{"formula": "elementary step Nb(CH3O)* → Nb* + CH3O* on the Si-terminated NbSi2(10-12) slab", "xc": "rev-vdW-DF2", "remark": "the surface itself rearranges; a much lower path may exist; an earlier saddle may be higher", "dTS(Nb-O), breaking bond [Å]": 2.70, "abs(ν_imag) at the TS, rigid slab [cm⁻¹]": 30, "total net Bader charge of the adsorbed species in the TS geometry [e]": -0.13, "ZPE(TS) − ZPE(reactant state) [eV]": 0.00}
{"formula": "amorphous Al2O3 with 7.2×10¹⁴ OH/cm²", "case": "reaction O-[C10H23Si]* + MoCl5 → O-MoCl4* + [C10H23Si]Cl at a full inhibitor layer of (dimethylamino)dimethyl(octyl)silane (bound by SiMe2(nOct)(NMe2) + H* → SiC10H23* + C2H7N; 2.7 per nm²), less one molecule per cell,, 1.11 nm² cell", "xc": "HSE06-D3(BJ)//r2SCAN+rVV10", "remark": "not checked against measurements; energies may be too low, as the slab itself rearranged; one patch of a glass that a learned potential made; the separated products may be too high; the slab has a lower form", "reaction energy from the separated reactants to the separated products [eV]": -0.67}
{"formula": "perovskite BaTiO3 with 1 Ca for Ba in 8 formula units", "case": "stress-free, space group R3m, pseudocubic axes a ≤ b ≤ c", "xc": "r2SCAN+rVV10", "remark": "not checked against measurements; functionals give different space groups", "unit cell parameter a [Å]": 3.986, "unit-cell edge length b [Å]": 3.986, "unit cell parameter c [Å]": 3.986, "formula-unit volume [Å3]": 63.35, "mean angle subtended at a shared anion by adjacent octahedral cations [degrees]": 172.2, "largest cell-angle deviation Δθ_max from 90° [degrees]": 0.2}
{"formula": "amorphous In-Ga-Zn-O (In:Ga:Zn = 3:1:1)", "case": "Ga atom (bonded to 4 O; 3.21 Å from the defect) at an O vacancy (charge 0; the missing O was bonded to 2 In and 1 Zn; nearest metals In at 1.3 Å, In at 2.2 Å, Zn at 2.8 Å, Ga at 3.2 Å and In at 3.5 Å)", "xc": "DFT (r2SCAN)", "remark": "not checked against measurements; a learned potential made the glass; includes a lasting rearrangement of the glass; with the core hole its sign may differ", "initial-state contribution to the Ga 1s binding energy shift from the average over Ga atoms in the defect-free film [eV]": 0.24, "defect-induced initial-state shift in the Ga 1s binding energy of the same atom [eV]": 0.28}
{"formula": "O_i defect in amorphous In-Ga-Zn oxide, cation ratio In:Ga:Zn = 3:1:2", "case": "mean over sites, Fermi level at the conduction band minimum, against ½O2", "xc": "HSE06 (relaxed in HSE06)", "remark": "a learned potential made the glass; not checked against measurements, and a related check on crystals missed", "defect formation energy E^f[X^q] for q = 0 [eV]": 0.91, "defect formation energy E^f[X^q] for q = -1 [eV]": 0.61, "defect formation energy E^f[X^q] for q = -2 [eV]": -0.58}
{"formula": "(100) 180° DW in polar Pca21-phase HfO2", "case": "with the tetragonal pattern kept and the polar layers in register, strained across the polar axis by +1.5% along a and 0% along b", "xc": "LDA on r2SCAN+rVV10 geometries", "remark": "not checked against measurements", "EDW [mJ/m²]": 273.9, "DW motion barrier for a uniform one-step displacement of the whole wall, O confined to its cation tetrahedron [mJ/m²]": 133.4}
{"formula": "the gas-phase dissociative electron attachment e⁻ + GaHMeCl → GaMeCl + H⁻", "xc": "r2SCAN-D4//ωB97X-D3(BJ)", "remark": "not checked against measurements", "thermodynamic threshold energy at 0 K [eV]": 2.52}
{"formula": "polar orthorhombic (Pca21) Hf0.5Zr0.5O2 with Si on 6.25% of the cation sites", "case": "(111) film at 0% biaxial strain, one quasi-random Hf15Zr15Si2O64 cell, uniform polarization reversal through the tetragonal structure", "xc": "DFT (LDA)", "remark": "not checked against measurements; the tetragonal structure is distorted", "ΔEsw (switching barrier) [meV per formula unit]": 27.3, "energy difference between the reversed and initial states at fixed dopant positions [meV per formula unit]": 8.9, "Psp (half the switching charge along c) [μC/cm2]": 48.1}
{"formula": "amorphous In-Ga-Zn-O (In:Ga:Zn = 1:1:4)", "case": "Zn atom (bonded to 4 O; 3.13 Å from the defect) at interstitial H (charge -1; as H on metal; nearest metals Zn at 1.6 Å, Zn at 2.0 Å, Zn at 2.5 Å, Zn at 2.7 Å and Zn at 3.1 Å)", "xc": "DFT (r2SCAN)", "remark": "not checked against measurements; a learned potential made the glass; usually not the lowest form at this charge; without the cell's charged background, about 0.2 eV higher per unit of positive charge; with the core hole its sign may differ", "initial-state contribution to the Zn 1s binding energy shift from the average over Zn atoms in the defect-free film [eV]": -0.02, "defect-induced initial-state shift in the Zn 1s binding energy of the same atom [eV]": 0.04}
{"formula": "reaction Ti(C6H6)* → Ti* + C6H6* on Si-terminated C54-TiSi2(111)", "xc": "harmonic transition-state theory on rev-vdW-DF2", "remark": "this method missed its lab check on barriers; only an estimate, as no saddle converged", "lg(k_fwd/s⁻¹) at 200 °C": -2.8, "lg(k_fwd/s⁻¹) at 300 °C": 0.0, "lg(k_fwd/s⁻¹) at 400 °C": 2.0, "common logarithm of the rate constant of the back reaction in s⁻¹ per site, at 300 °C and unit coverages": 11.8}
{"formula": "reaction Mo((CH3)3CN)(NH)* → Mo((CH3)3CNH)N* on Mo/N-terminated β-Mo2N(001)", "xc": "optB88-vdW//rev-vdW-DF2", "remark": "the same calculation in rev-vdW-DF2 missed its lab check; the program warned about an electronic state", "activation energy (Ea) relative to the adsorbed reactant state [eV]": 2.76}
{"formula": "hydrogenated a-SiCN containing 39 atom % H (Si36N22C28H54 supercell)", "case": "reaction Si-C + H2 → Si-H + H-C of one molecule with one Si-C bond, at one 1.85 Å bond picked as typical, with the attacked Si bonded to 1 H, 1 N and 2 C, and the leaving C to 1 H and 3 Si at angles of 106°, 110° and 116° to the bond", "xc": "rev-vdW-DF2 on r2SCAN+rVV10 geometries", "remark": "barely checked against measurements; the glass is a bond-switching model; other bonds change too; probably about 0.2 eV too low, to judge by coupled cluster on molecules", "ETS (vs. free gas + empty glass) [eV]": 3.10, "reaction barrier measured from the molecule's most stable state beside the bond [eV]": 3.20}
{"formula": "unsaturated bond on a C atom bonded to three Si atoms, close to the interface of SiO2 on the polar faces of 4H-SiC, model 2", "case": "1.0 Å into the 4H-SiC from interface 2, the C face, (000-1), of 4H-SiC against SiO2, Fermi level at the VBM of 4H-SiC, against H2 molecules", "xc": "DFT (r2SCAN)", "remark": "one site in one model; not checked against measurements", "E_form(q = 0) with respect to the H-passivated site [eV]": 1.98, "E_form(q = -1) with respect to the H-passivated site [eV]": 3.20}
{"formula": "a-InGaZnO4 at a low density of 5.53 g/cm³", "case": "O atom (bonded to 1 In and 2 Ga; 2.74 Å from the defect) at interstitial H (charge -1; as a hydroxyl; nearest metals Ga at 2.3 Å, Ga at 2.4 Å, Ga at 3.0 Å, Ga at 3.0 Å and Ga at 3.1 Å)", "xc": "LAK on r2SCAN geometries", "remark": "such values missed their lab check; a learned potential made the glass; metals trap two of the electrons, and in HSE06 such forms are almost never as stable as charge +1; includes a lasting rearrangement of the glass", "NQCC C_Q for ¹⁷O [MHz]": 4.91}
{"formula": "bare Cu(111)", "case": "reaction RuCp2 → C10H9Ru* + H* (by C-H scission; RuCp2 = bis(cyclopentadienyl)ruthenium) at a full inhibitor layer of butanethiol (bound by BuSH → C4H9S* + ½ H2; 6.1 per nm²), 1.48 nm² cell, gas at 10 Pa", "xc": "transition-state theory on r2SCAN+rVV10", "remark": "not checked against measurements; a surface atom is drawn up, over an unknown barrier; from a constrained structure, not a true saddle; the final products' energy is unknown; with estimated vibrations", "base-10 logarithm of the per-site net rate in s⁻¹ at 150 °C, assuming no competing reactions": -52.0, "base-10 logarithm of the per-site net rate in s⁻¹ at 250 °C, assuming no competing reactions": -42.0, "base-10 logarithm of the per-site net rate in s⁻¹ at 350 °C, assuming no competing reactions": -35.2}
{"formula": "amorphous In-Zn oxide (In:Zn = 5:1)", "case": "In atom (bonded to 6 O at 2.17 to 2.29 Å), defect-free, quenched sample 2", "xc": "r2SCAN with semicore states", "remark": "such values missed their lab check, which had only other elements; a learned potential made the glass", "indium-115 quadrupolar coupling C_Q [MHz]": -169}